First-principles data

cubic Cd₆Si₂NF (Fm3̄m) by WC -> formation energy 0.16 eV per atom
trigonal Nb₂TaSiC₄ (P3m1), P3m1 ordered phase, 10% dissimilar pairs by HSE06 (remark: doubtful: it includes the strain energy of another functional's geometry) -> energy relative to the P3m1 order with 40% unlike pairs 0.291 meV/atom